Computed values

Calculations on an ordered monolayer of the thiol C8H18S (R-SH → RS* + ½ H2, R = octyl) on adsorbate-free Ni(111) surface (4.81 molecules per nm², 1 per cell) with r2SCAN+rVV10 on rev-vdW-DF2 geometries (remark: not checked against measurements; uncertain by about 0.2 μB) yield a change in slab spin moment due to the molecular overlayer (ferromagnetic state) of -0.6 μB per molecule.